Computed values

triclinic C<sub>10</sub>H<sub>14</sub>O<sub>4</sub>Pt (space group P-1, No. 2), under an applied pressure of 2 GPa by r2SCAN+D3(BJ) => CBM effective mass 2.25 m_e
chloranil (C<sub>6</sub>Cl<sub>4</sub>O<sub>2</sub>) by rVV10 (remark: doubtful) => CBM effective mass 3.50 m_e
tetragonal AlH<sub>5</sub>Na<sub>2</sub> (space group P4/mmm, No. 123) by AM05 => CBM effective mass 0.44 m_e
ordered SnSe<sub>0.75</sub>Te<sub>0.25</sub>, 2D sheet, +0.75% in-plane biaxial strain by PBEsol => CBM effective mass 0.10 m_e
trigonal AlO<sub>3</sub>Si (space group P-31m, No. 162), +1.5% equibiaxial strain in (0001), other strain components zero by GLLB-SC (remark: doubtful) => CBM effective mass 2.41 m_e
monoclinic PdSe<sub>3</sub>Si (space group C2/m, No. 12), uniaxial ε_[100] = +2%, ε<sub>⊥</sub> = 0 by rev-vdW-DF2 => CBM effective mass 0.33 m_e
orthorhombic ClScSe (space group Pmmn, No. 59) by LDA (remark: doubtful) => CBM effective mass 0.78 m_e
NaCaCoH6 (space group F-43m), on the lattice of NaSrCoH6 by r2SCAN => CBM effective mass 0.73 m_e